Calculated properties

Task: estimate the PBEsol result for Sn₂Cd₂S₃Te (space group P4mm, #99).
Answer: volume 24.2 Å³/atom

Q: What does optB88-vdW give for CBrN (space group I4mm, #107) (at 4 GPa)?
A: The volume is 19.8 Å³/atom.

Task: estimate the PBEsol result for Mg₂Al₂O₅ (space group P6₃/mmc, #194).
Answer: volume 10.2 Å³/atom

Q: What does PBEsol give for SrMgO₄ (space group C2, #5)?
A: The volume is 12.1 Å³/atom.